{"formula": "BaGaGeH", "sg": "P3m1, no. 156", "xc": "HSE06+SOC", "intrinsic conductivity normalised by the relaxation time τ at 600 K [×10¹⁸ per Ω m s]": 0.0014, "intrinsic conductivity normalised by the relaxation time τ at 900 K [×10¹⁸ per Ω m s]": 0.047}
{"formula": "YAuPb", "sg": "F-43m", "xc": "r²SCAN+SOC", "remark": "The undoped crystal's own electrons and holes change the coefficient by 10 μV/K or more up to 10²⁰ per cm³ at 300 K, up to 10²⁰ at 600 K and up to 10²⁰ at 900 K, and the second set's often at heavier doping and lower temperature too. Those values, of which some even have their sign reversed, hang on the overlap, and on giving electrons and holes the same relaxation time. r2SCAN can close a real gap. HSE06 gives these bands no gap", "intrinsic conductivity normalised by the relaxation time τ at 300 K [×10¹⁸ per Ω m s]": 9.0, "intrinsic conductivity normalised by the relaxation time τ at 600 K [×10¹⁸ per Ω m s]": 13, "intrinsic conductivity normalised by the relaxation time τ at 900 K [×10¹⁸ per Ω m s]": 18}
{"formula": "GePdS", "sg": "Pca2_1, no. 29", "xc": "HSE06+SOC", "intrinsic conductivity normalised by the relaxation time τ at 300 K [×10¹⁸ per Ω m s]": 0.00037, "intrinsic conductivity normalised by the relaxation time τ at 600 K [×10¹⁸ per Ω m s]": 0.095, "intrinsic conductivity normalised by the relaxation time τ at 900 K [×10¹⁸ per Ω m s]": 0.79}
{"formula": "Ga7Pt3", "sg": "Im-3m, no. 229", "xc": "r²SCAN+SOC", "remark": "The undoped crystal's own electrons and holes change the coefficient by 10 μV/K or more up to 10²¹ per cm³ at 300 K, up to 10²¹ at 600 K and up to 10²¹ at 900 K, and the second set's often at heavier doping and lower temperature too. Those values, of which some even have their sign reversed, hang on the overlap, and on giving electrons and holes the same relaxation time. HSE06 gives these bands no gap", "intrinsic conductivity normalised by the relaxation time τ at 300 K [×10¹⁸ per Ω m s]": 450, "intrinsic conductivity normalised by the relaxation time τ at 600 K [×10¹⁸ per Ω m s]": 440, "intrinsic conductivity normalised by the relaxation time τ at 900 K [×10¹⁸ per Ω m s]": 440}
{"formula": "Mg2N3Ta", "sg": "C2/m, no. 12", "xc": "r²SCAN+SOC", "intrinsic conductivity normalised by the scattering time τ along the axis of highest σ at 900 K [×10¹⁸ per Ω m s]": 0.00068, "second-largest principal value of intrinsic σ/τ at 900 K [×10¹⁸ per Ω m s]": 0.00067, "undoped electrical conductivity over relaxation time along the third principal axis at 900 K [×10¹⁸ per Ω m s]": 0.00034}
{"formula": "AsCdGeP", "sg": "Cc, no. 9", "xc": "HSE06+SOC", "intrinsic conductivity normalised by the relaxation time τ at 600 K [×10¹⁸ per Ω m s]": 7.7e-05, "intrinsic conductivity normalised by the relaxation time τ at 900 K [×10¹⁸ per Ω m s]": 0.0049}
{"formula": "HgCdSeS", "sg": "R3m", "xc": "HSE06+SOC", "intrinsic a-axis conductivity normalised by the relaxation time τ at 300 K [×10¹⁸ per Ω m s]": 1.2e-05, "intrinsic a-axis conductivity normalised by the relaxation time τ at 600 K [×10¹⁸ per Ω m s]": 0.011, "intrinsic a-axis conductivity normalised by the relaxation time τ at 900 K [×10¹⁸ per Ω m s]": 0.14, "intrinsic σ/τ along c at 300 K [×10¹⁸ per Ω m s]": 7.6e-06, "intrinsic σ/τ along c at 600 K [×10¹⁸ per Ω m s]": 0.0075, "intrinsic σ/τ along c at 900 K [×10¹⁸ per Ω m s]": 0.097}
{"formula": "CaCd2Sb2", "sg": "P-3m1, no. 164", "xc": "r²SCAN+SOC", "remark": "The undoped crystal's own electrons and holes change the coefficient by 10 μV/K or more up to 10¹⁸ per cm³ at 600 K and up to 10¹⁹ at 900 K, and the second set's often at heavier doping and lower temperature too. Those values, of which some even have their sign reversed, hang on the gap, and on giving electrons and holes the same relaxation time. r2SCAN usually makes a gap too narrow. HSE06 gives these bands a gap of 0.56 eV", "intrinsic conductivity normalised by the relaxation time τ at 300 K [×10¹⁸ per Ω m s]": 0.0012, "intrinsic conductivity normalised by the relaxation time τ at 600 K [×10¹⁸ per Ω m s]": 0.12, "intrinsic conductivity normalised by the relaxation time τ at 900 K [×10¹⁸ per Ω m s]": 0.80}
{"formula": "RhSiTa", "sg": "Pnma, no. 62", "xc": "HSE06+SOC", "intrinsic conductivity normalised by the relaxation time τ at 300 K [×10¹⁸ per Ω m s]": 60, "intrinsic conductivity normalised by the relaxation time τ at 600 K [×10¹⁸ per Ω m s]": 62, "intrinsic conductivity normalised by the relaxation time τ at 900 K [×10¹⁸ per Ω m s]": 64}
{"formula": "F4PdSr", "sg": "I4/mcm, no. 140", "xc": "r²SCAN+SOC", "remark": "The undoped crystal's own electrons and holes change the coefficient by 10 μV/K or more up to 10¹⁸ per cm³ at 900 K, and the second set's often at heavier doping and lower temperature too. Those values hang on the gap, and on giving electrons and holes the same relaxation time. r2SCAN usually makes a gap too narrow. HSE06 gives these bands a gap of 3.58 eV; The holes are so heavy that they may hop rather than move in bands, which the calculation assumes", "intrinsic a-axis conductivity normalised by the relaxation time τ at 900 K [×10¹⁸ per Ω m s]": 0.00040, "intrinsic σ/τ along c at 900 K [×10¹⁸ per Ω m s]": 0.0011}
{"formula": "OsSbSe", "sg": "P2_1/c, no. 14", "xc": "r²SCAN+SOC", "remark": "The undoped crystal's own electrons and holes change the coefficient by 10 μV/K or more up to 10¹⁸ per cm³ at 900 K, and the second set's often at heavier doping and lower temperature too. Those values hang on the gap, and on giving electrons and holes the same relaxation time. r2SCAN usually makes a gap too narrow. HSE06 gives these bands a gap of 1.63 eV", "intrinsic conductivity normalised by the relaxation time τ at 600 K [×10¹⁸ per Ω m s]": 0.00023, "intrinsic conductivity normalised by the relaxation time τ at 900 K [×10¹⁸ per Ω m s]": 0.016}
{"formula": "bismuth disulfide (BiS2)", "sg": "P2_1, no. 4", "xc": "HSE06+SOC", "intrinsic conductivity normalised by the scattering time τ along the axis of highest σ at 600 K [×10¹⁸ per Ω m s]": 0.00067, "intrinsic conductivity normalised by the scattering time τ along the axis of highest σ at 900 K [×10¹⁸ per Ω m s]": 0.029, "second-largest principal value of intrinsic σ/τ at 600 K [×10¹⁸ per Ω m s]": 0.00059, "second-largest principal value of intrinsic σ/τ at 900 K [×10¹⁸ per Ω m s]": 0.028, "undoped electrical conductivity over relaxation time along the third principal axis at 600 K [×10¹⁸ per Ω m s]": 0.00032, "undoped electrical conductivity over relaxation time along the third principal axis at 900 K [×10¹⁸ per Ω m s]": 0.013}
{"formula": "Au4P10Sn", "sg": "R3m, no. 160", "xc": "HSE06+SOC", "intrinsic a-axis conductivity normalised by the relaxation time τ at 300 K [×10¹⁸ per Ω m s]": 7.6, "intrinsic a-axis conductivity normalised by the relaxation time τ at 600 K [×10¹⁸ per Ω m s]": 8.4, "intrinsic a-axis conductivity normalised by the relaxation time τ at 900 K [×10¹⁸ per Ω m s]": 9.7, "intrinsic σ/τ along c at 300 K [×10¹⁸ per Ω m s]": 6.6, "intrinsic σ/τ along c at 600 K [×10¹⁸ per Ω m s]": 7.4, "intrinsic σ/τ along c at 900 K [×10¹⁸ per Ω m s]": 8.7}
{"formula": "KAuSe2", "sg": "P4/mbm", "xc": "r²SCAN+SOC", "remark": "The undoped crystal's own electrons and holes change the coefficient by 10 μV/K or more up to 10¹⁹ per cm³ at 900 K, and the second set's often at heavier doping and lower temperature too. Those values, of which some even have their sign reversed, hang on the gap, and on giving electrons and holes the same relaxation time. r2SCAN usually makes a gap too narrow. HSE06 gives these bands a gap of 1.60 eV", "intrinsic conductivity normalised by the relaxation time τ at 600 K [×10¹⁸ per Ω m s]": 0.0014, "intrinsic conductivity normalised by the relaxation time τ at 900 K [×10¹⁸ per Ω m s]": 0.059}
{"formula": "AlMgRhTi", "sg": "F-43m, no. 216", "xc": "HSE06+SOC", "intrinsic conductivity normalised by the relaxation time τ at 600 K [×10¹⁸ per Ω m s]": 0.00060, "intrinsic conductivity normalised by the relaxation time τ at 900 K [×10¹⁸ per Ω m s]": 0.039}
{"formula": "Mg2Si2AsP3", "sg": "C2", "xc": "r²SCAN+SOC", "intrinsic conductivity normalised by the scattering time τ along the axis of highest σ at 900 K [×10¹⁸ per Ω m s]": 0.00034, "second-largest principal value of intrinsic σ/τ at 900 K [×10¹⁸ per Ω m s]": 0.00033, "undoped electrical conductivity over relaxation time along the third principal axis at 900 K [×10¹⁸ per Ω m s]": 0.00032}
{"formula": "N5NaTa3", "sg": "Cmcm, no. 63", "xc": "r²SCAN+SOC", "remark": "The undoped crystal's own electrons and holes change the coefficient by 10 μV/K or more up to 10²¹ per cm³ at 300 K, up to 10²¹ at 600 K and up to 10²¹ at 900 K, and the second set's often at heavier doping and lower temperature too. Those values hang on the overlap, and on giving electrons and holes the same relaxation time. r2SCAN can close a real gap. HSE06 gives these bands no gap", "intrinsic a-axis conductivity normalised by the relaxation time τ at 300 K [×10¹⁸ per Ω m s]": 130, "intrinsic a-axis conductivity normalised by the relaxation time τ at 600 K [×10¹⁸ per Ω m s]": 130, "intrinsic a-axis conductivity normalised by the relaxation time τ at 900 K [×10¹⁸ per Ω m s]": 120, "undoped conductivity σ along lattice vector b divided by scattering time τ at 300 K [×10¹⁸ per Ω m s]": 110, "undoped conductivity σ along lattice vector b divided by scattering time τ at 600 K [×10¹⁸ per Ω m s]": 110, "undoped conductivity σ along lattice vector b divided by scattering time τ at 900 K [×10¹⁸ per Ω m s]": 110}
{"formula": "CaIr2P2", "sg": "P3_221, no. 154", "xc": "HSE06+SOC", "intrinsic a-axis conductivity normalised by the relaxation time τ at 300 K [×10¹⁸ per Ω m s]": 5.7e-05, "intrinsic a-axis conductivity normalised by the relaxation time τ at 600 K [×10¹⁸ per Ω m s]": 0.043, "intrinsic a-axis conductivity normalised by the relaxation time τ at 900 K [×10¹⁸ per Ω m s]": 0.46, "intrinsic σ/τ along c at 300 K [×10¹⁸ per Ω m s]": 7.3e-05, "intrinsic σ/τ along c at 600 K [×10¹⁸ per Ω m s]": 0.061, "intrinsic σ/τ along c at 900 K [×10¹⁸ per Ω m s]": 0.72}
{"formula": "BiSb3Te6", "sg": "R3m, no. 160", "xc": "r²SCAN+SOC", "remark": "The undoped crystal's own electrons and holes change the coefficient by 10 μV/K or more up to 10¹⁹ per cm³ at 300 K, up to 10¹⁹ at 600 K and up to 10²⁰ at 900 K, and the second set's often at heavier doping and lower temperature too. Those values hang on the gap, and on giving electrons and holes the same relaxation time. r2SCAN usually makes a gap too narrow. HSE06 gives these bands a gap of 0.12 eV", "intrinsic conductivity normalised by the relaxation time τ at 300 K [×10¹⁸ per Ω m s]": 0.42, "intrinsic conductivity normalised by the relaxation time τ at 600 K [×10¹⁸ per Ω m s]": 2.5, "intrinsic conductivity normalised by the relaxation time τ at 900 K [×10¹⁸ per Ω m s]": 5.3}
{"formula": "HgTe3Zn2", "sg": "Cc, no. 9", "xc": "HSE06+SOC", "intrinsic conductivity normalised by the relaxation time τ at 600 K [×10¹⁸ per Ω m s]": 4.5e-05, "intrinsic conductivity normalised by the relaxation time τ at 900 K [×10¹⁸ per Ω m s]": 0.0033}
{"formula": "As4MgSn2Zn", "sg": "I-4, no. 82", "xc": "HSE06+SOC", "intrinsic conductivity normalised by the relaxation time τ at 600 K [×10¹⁸ per Ω m s]": 0.00038, "intrinsic conductivity normalised by the relaxation time τ at 900 K [×10¹⁸ per Ω m s]": 0.014}
{"formula": "BaSn3Te4", "sg": "Cmmm", "xc": "HSE06+SOC", "intrinsic a-axis conductivity normalised by the relaxation time τ at 300 K [×10¹⁸ per Ω m s]": 0.00018, "intrinsic a-axis conductivity normalised by the relaxation time τ at 600 K [×10¹⁸ per Ω m s]": 0.036, "intrinsic a-axis conductivity normalised by the relaxation time τ at 900 K [×10¹⁸ per Ω m s]": 0.34, "undoped conductivity σ along lattice vector b divided by scattering time τ at 300 K [×10¹⁸ per Ω m s]": 0.00015, "undoped conductivity σ along lattice vector b divided by scattering time τ at 600 K [×10¹⁸ per Ω m s]": 0.027, "undoped conductivity σ along lattice vector b divided by scattering time τ at 900 K [×10¹⁸ per Ω m s]": 0.26}
{"formula": "defect chalcopyrite CdGa2Te4", "sg": "I-4", "xc": "HSE06+SOC", "intrinsic conductivity normalised by the relaxation time τ at 900 K [×10¹⁸ per Ω m s]": 0.00014}
{"formula": "Zn2SnSiP4", "sg": "I-4", "xc": "r²SCAN+SOC", "intrinsic conductivity normalised by the relaxation time τ at 900 K [×10¹⁸ per Ω m s]": 0.00094}